Computed values

| formula | space group | case | method | surface formation energy [J/m2] |
|---|---|---|---|---|
| Ti4GeSi7 | I212121 | (312) surface | r2SCAN | 1.8 |